Computed values

Formula	Symmetry	Functional	Average volume per atom [Å^3/atom]
BiS2	C2/m, #12	r2SCAN+rVV10	26.6